| crystal | symmetry | case | method | remark | result |
|---|---|---|---|---|---|
| NiPtF6 | P312, trigonal | - | DFT-PBEsol | - | formation energy -1.45 eV per atom |
| rock salt cadmium oxide | - | under biaxial strain of -1% in the (001) plane | v2-sregTM | - | density of states within about 0.2 eV of the Fermi level 0.160 states/eV per atom; mean Fermi velocity 2.115 10⁵ m/s |
| TiPdNiAl | P-6m2 | - | PET-OMat-S (machine-learned potential) | without LO-TO splitting | highest zone-center phonon frequency 353 cm⁻¹ |
| Ge2ZrSnO6 | P4/mmm, tetragonal | - | MACE-MPA-0 (machine-learned potential) | - | formation energy -1.63 eV per atom |
| Nb5CuAl4 | P4/mmm, tetragonal | - | SevenNet-l3i5 (machine-learned potential) | - | elastic constant C44 67.80 GPa; Poisson's ratio (Hill average) 0.396; longitudinal speed of sound in a polycrystal 5.585 km/s; transverse speed of sound in a polycrystal 2.318 km/s; elastic Debye temperature 306.7 K |
| RhGa | P213, cubic | under biaxial strain of -1% in the (001) plane | PET-MAD-S 1.6 (machine-learned potential) | - | energy relative to the unstrained cell 2.092 meV/atom; mean in-plane stress, positive in tension -2.413 GPa |
| Ni3Ga | I4/mmm, tetragonal | - | DFT-PBEsol | - | formation energy -0.31 eV per atom |
| CaCe2O4 | Fd-3m, cubic | - | DFT-PBEsol | - | density 5.303 g/cm³; mean distance to the nearest neighbour 2.329 Å; lattice constant a 9.874 Å; mean distance from the Ce site to its 6 nearest neighbours 2.373 Å |
| Sn2SBr2 | R-3m, rhombohedral | - | DFT (LDA) | - | volume 27.6 Å³ per atom |
| Si2H2Cl4 | P21/c, monoclinic | at a pressure of 4 GPa | r²SCAN+rVV10 | - | volume 18.1 Å³ per atom |
| Pb2HgS2Te | I-4m2 | - | DFT-r2SCAN | - | formation energy -0.29 eV per atom |
| W3MoMn8 | P3m1, trigonal | - | DFT-PBEsol | - | formation energy -0.14 eV per atom |
| Ta2MnCuPt12 | I4/mmm, tetragonal | under biaxial strain of -0.5% in the (001) plane | DFT-PBEsol | - | density of states within about 0.4 eV of the Fermi level 0.616 states/eV per atom; spin polarisation near the Fermi level 11.75 %; largest spin moment on one atom 3.841 μB; energy relative to the unstrained cell 0.732 meV/atom; mean in-plane stress, positive in tension -1.706 GPa |
| Pt5Ni4 | C2/m, monoclinic | - | DFT-r2SCAN | - | net magnetic moment 0.61 μB per atom |
| HfFeAl5 | P4/mmm, tetragonal | - | PBEsol+DMFT | - | largest lasting moment of a d shell in the paramagnet 0.182 μB; largest instantaneous moment of a d shell 1.634 μB; mass enhancement of the quasiparticles 1.181 |
| Al4SnSb2Se | I-42m, tetragonal | - | DFT-r2SCAN | - | formation energy -0.27 eV per atom |
| C4H12Cl2CoN20 | P4nc, tetragonal | at a pressure of 4 GPa | PET-OMat-S (machine-learned potential) | - | lowest optical phonon at the zone centre (negative if imaginary) 77.22 cm⁻¹ |
| CaMn2O5 | Pmmn, orthorhombic | uniaxial strain ε = +3% along [001] | DFT-r2SCAN | - | net magnetic moment 0.00 μB per atom |
| Bi4Te4SeS | P2/m | -0.75% uniaxial strain along [010] | HSE06+D3 | - | volume 32.0 Å³ per atom |
| Mn2Fe2Al7 | C2/m, monoclinic | - | BEEF-vdW | doubtful | volume 13.8 Å³ per atom |
| ytterbium(II) iodide (YbI2) | Pnnm, orthorhombic | - | DFT-HSE06 | - | onset of strong absorption (10 per μm) 5.551 eV; reflectance at 589 nm 10.40 %; refractive index at 589 nm 1.952; extinction coefficient at 589 nm 0.000; refractive index at 193 nm 2.713; extinction coefficient at 193 nm 1.061 |
| CoFePtNi | P4mm | - | DFT-r2SCAN | - | volume 12.5 Å³ per atom |
| MgCoGe | P4/nmm | - | DFT-r2SCAN | - | density of states within about 0.2 eV of the Fermi level 0.480 states/eV per atom; shear modulus (Hill average) 58.38 GPa; Young's modulus (Hill average) 147.5 GPa; elastic constant C11 194.7 GPa; elastic constant C12 64.50 GPa; elastic constant C13 61.28 GPa |
| γ′-Ni3Al | Pm-3m | - | DFT-r2SCAN | - | volume 11.0 Å³ per atom |